DFT results

La2ScSi2 in Immm; PBEsol; bulk modulus B 69 GPa
Rb3Sc2AlSb3H3 in R3; PBEsol; bulk modulus B 22 GPa
Li2Nb2Se3S in P3m1; LDA; bulk modulus B 81 GPa
CaCdSi in P4/nmm; PBEsol; bulk modulus B 58 GPa
SnPb3STe2Se in Pm; PBEsol; bulk modulus B 45 GPa
Nb4SiC2P in P-6m2; PBEsol; bulk modulus B 230 GPa
Rb3LaBr6 in R-3; PBEsol; bulk modulus B 11 GPa
In8SnPb in C2/m; PBEsol; bulk modulus B 45 GPa